Simulation summary

According to r2SCAN+rVV10, C14H8Cu2N14 [P21/c, no. 14] has a H 1s orbital occupancy per atom of 0.6 and a hydrogen 1s band centre (filled states only, valence band top at zero) of -5.25 eV.
According to r2SCAN meta-GGA, NiRuPt6 [C2/m, no. 12] has a Ni 3d orbital occupancy per atom of 8.7, a Ni 3d-band center vs. E_F (occupied states) of -2.12 eV, a Ru 4d orbital occupancy per atom of 7.1, a Ru 4d-band center vs. E_F (occupied states) of -2.99 eV, a Pt 5d orbital occupancy per atom of 8.9 and a Pt 5d-band center vs. E_F (occupied states) of -3.60 eV.